cubic ordered Mg0.25Zn0.75Se in P-43m, antimony on the zinc site, ordered phase of the alloy by hybrid DFT (HSE06) (remark: the host's gap may be too narrow) → trap level E_t − E_v (+/2+) 0.45 eV, trap depth E_c − E_t (+/2+) 2.19 eV, trap level E_t − E_v (0/+) 1.96 eV, trap depth E_c − E_t (0/+) 0.68 eV, trap level E_t − E_v (-/0) 2.49 eV, trap depth E_c − E_t (-/0) 0.15 eV
4H-SiC in P63mc, Mg on Si's site next to Ti on Si's site, in its lowest form at each charge by hybrid DFT (HSE06) (remark: the spin is unsure; not checked against measurements) → trap level E_t − E_v (-/0) 0.65 eV, pressure dependence of the (0/-1) level above E_V, d(E_T − E_V)/dP 1 meV/GPa, pressure derivative of the (0/-1) level depth below the conduction-band minimum 2 meV/GPa
Aurivillius-phase strontium bismuth tantalate in Cmc21, chromium on the tantalum site by hybrid DFT (HSE06) (remark: less sure for a partly filled d or f shell; a charge may not be stable; the host's gap is unsure; this method missed its lab check) → trap level E_t − E_v (-/0) 1.34 eV, trap depth E_c − E_t (-/0) 2.42 eV, trap level E_t − E_v (2-/-) 1.53 eV, trap depth E_c − E_t (2-/-) 2.23 eV
InAlP2 in P-4m2, Bi on Al's site by r²SCAN with HSE06 band edges (remark: spin-orbit coupling matters here, and is left out) → trap level E_t − E_v (+/2+) 0.32 eV, trap depth E_c − E_t (+/2+) 1.95 eV, trap level E_t − E_v (0/+) 0.91 eV, trap depth E_c − E_t (0/+) 1.36 eV
cubic ordered ZnSe0.25S0.75 in P-43m, fluorine interstitial, ordered phase of the alloy by DD-RSH-CAM (remark: a lower state may be missing; this method missed its lab check) → trap level E_t − E_v (-/+) 0.76 eV, trap depth E_c − E_t (-/+) 2.95 eV
Ti on Mo's site in free-standing monolayer MoSSe (Janus 2H) by r²SCAN+rVV10+SOC (remark: such values missed their lab check) → trap level E_t − E_v (0/+) -0.19 eV, trap depth E_c − E_t (0/+) 1.79 eV, defect level ε(+1/0) with respect to the vacuum level -6.01 eV, trap level E_t − E_v (-/0) 0.64 eV, trap depth E_c − E_t (-/0) 0.95 eV, defect level ε(0/-1) with respect to the vacuum level -5.17 eV
In3AlAs4 in P-43m, interstitial Ar, an ordered alloy by hybrid DFT (HSE06) (remark: the carriers may be the host's own; a charge may not be stable; a lower state may be missing; spin-orbit coupling matters here, and is left out; this method missed its lab check) → trap level E_t − E_v (0/2+) 0.23 eV, trap depth E_c − E_t (0/2+) 0.81 eV
single Cl-for-S substitution at an inner site of unsupported monolayer TiS3 by r²SCAN+rVV10 (remark: depends on the cell's size; a carrier spreads over the cell; such values missed their lab check) → trap level E_t − E_v (0/+) 0.20 eV, trap depth E_c − E_t (0/+) 0.32 eV, defect level ε(+1/0) with respect to the vacuum level -5.39 eV
an extra Co atom in amorphous ZnSnO3, mean over cells' lowest sites by PBEsol on r²SCAN geometries (remark: not checked against measurements; a learned potential made the glass; charge or spin leaves the guest in some cells; this method may prefer other sites) → trap level E_t − E_v (2+/3+) 0.56 eV
β-Ga2O3 in C2/m, Fe on Ga's site next to S on O's site, in its lowest form at each charge by DD-r²SCAN (remark: not checked against measurements) → trap level E_t − E_v (-/0) 4.46 eV, pressure dependence of the (0/-1) level above E_V, d(E_T − E_V)/dP 17 meV/GPa, pressure derivative of the (0/-1) level depth below the conduction-band minimum 28 meV/GPa
Ge4SeS3 in P-1, Si on S's site, an ordered alloy, on the 2i site with 3 Ge neighbours at a mean 2.44 Å by DD-RSH-CAM (remark: may be too deep) → trap level E_t − E_v (2-/0) 0.69 eV, trap depth E_c − E_t (2-/0) 0.88 eV
an extra Ag atom in hydrogenated amorphous silicon carbonitride (SiCN:H) with 39% H, mean over cells' lowest sites by DD-PBE0 on r²SCAN geometries (remark: not checked against measurements; the glass is a bond-switching model; charge or spin leaves the guest in some cells; this method may prefer other sites) → trap level E_t − E_v (+/2+) 0.41 eV
Al_W–V_Se complex in free-standing monolayer 2H-WSe2 by r²SCAN+rVV10 (remark: such values missed their lab check) → trap level E_t − E_v (2-/-) 2.00 eV, trap depth E_c − E_t (2-/-) -0.30 eV, defect level ε(-1/-2) with respect to the vacuum level -3.35 eV
tetragonal ordered Mg0.5Zn0.5Se in P-4m2, gold on the magnesium site, ordered phase of the alloy by DD-RSH-CAM (remark: spin-orbit coupling matters here, and is left out; less sure for a partly filled d or f shell; a lower state may be missing; this method missed its lab check) → trap level E_t − E_v (0/+) 0.67 eV, trap depth E_c − E_t (0/+) 3.08 eV, trap level E_t − E_v (-/0) 1.39 eV, trap depth E_c − E_t (-/0) 2.36 eV
Zn2SnO4 in P4122, As on O's site, on the 8d site with 3 Zn + 1 Sn neighbours at a mean 2.04 Å by r²SCAN with HSE06 band edges (remark: a lower state may be missing; the host's gap may be too narrow; this method missed its lab check) → trap level E_t − E_v (-/0) 2.98 eV, trap depth E_c − E_t (-/0) 0.29 eV
ordered Hf0.5Zr0.5O2 in P21, cadmium on the zirconium site, ordered phase of the alloy by r²SCAN with HSE06 band edges (remark: may be too deep; a charge may not be stable; the host's gap may be too narrow; the carriers probably lie mostly on the host's atoms) → trap level E_t − E_v (-/0) 1.03 eV, trap depth E_c − E_t (-/0) 4.68 eV, trap level E_t − E_v (2-/-) 1.11 eV, trap depth E_c − E_t (2-/-) 4.59 eV
rhombohedral indium monoselenide, gold interstitial by r²SCAN+rVV10 with HSE06 band edges (remark: a lower state may be missing; spin-orbit coupling matters here, and is left out; less sure for a partly filled d or f shell; a charge may not be stable) → trap level E_t − E_v (0/+) 0.83 eV, trap depth E_c − E_t (0/+) 0.32 eV, trap level E_t − E_v (-/0) 0.95 eV, trap depth E_c − E_t (-/0) 0.20 eV
rhombohedral yttrium oxyfluoride in R-3m, palladium on the yttrium site by G0W0@r²SCAN + r²SCAN relaxation energies (remark: less sure for a partly filled d or f shell; a charge may not be stable; the host's gap may be too narrow; not converged with the cell's size; not checked against measurements) → trap level E_t − E_v (-/0) 1.97 eV
wurtzite GaN in P63mc, Mg on Ga's site next to a vacancy of Ga, net spin 2 μB at charge 0 and 3 μB at charge -1, in a metastable form at charge 0 by DD-r²SCAN (remark: may be a broken-symmetry spin state; the spin is unsure) → trap level E_t − E_v (-/0) 1.38 eV, trap depth E_c − E_t (-/0) 2.31 eV
monoclinic InGaZnO4 (IGZO) in P2/m, tin on the gallium site complexed with tungsten on the indium site, cation-ordered structure, In site coordinated by 6 O, average distance 2.19 Å, total magnetic moment 1 μB for q = +3 and 2 μB for q = +2 by hybrid DFT (HSE06) (remark: the same atoms are lower as another defect; the pair isn't bound at some charges) → trap level E_t − E_v (2+/3+) 2.35 eV, trap depth E_c − E_t (2+/3+) 0.67 eV
ScAl7N8 in Cm, interstitial P, an ordered alloy by hybrid DFT (HSE06) (remark: a lower state may be missing; not converged with the cell's size; the host's gap may be too narrow; this method missed its lab check) → trap level E_t − E_v (-/0) 3.22 eV, trap depth E_c − E_t (-/0) 2.13 eV
quartz (silica) in P3221, carbon on the silicon site complexed with fluorine on the oxygen site, spin magnetic moments of 0 and 1 μB in charge states +1 and 0, respectively, metastable in charge state 0 by DFT (r2SCAN) (remark: this method missed its lab check) → trap level E_t − E_v (0/+) 4.24 eV, trap depth E_c − E_t (0/+) 2.37 eV
clausthalite (lead selenide), zinc interstitial by DD-RSH-CAM + a hydrogenic model with r²SCAN's band mass (remark: a lower state may be missing; spin-orbit coupling matters here, and is left out; this method missed its lab check) → trap level E_t − E_v (+/2+) 0.54 eV, trap depth E_c − E_t (+/2+) 0.00 eV, trap level E_t − E_v (0/+) 0.54 eV, trap depth E_c − E_t (0/+) 0.00 eV
excess Fe atom dissolved in fluorosilicate glass (SiOF) at 7% F, averaged over cells with only the lowest-energy site of each counted by PBEsol on r²SCAN geometries (remark: not checked against measurements; the glass is a bond-switching model) → trap level E_t − E_v (+/2+) 2.07 eV, trap level E_t − E_v (0/+) 3.44 eV, trap level E_t − E_v (-/0) 4.67 eV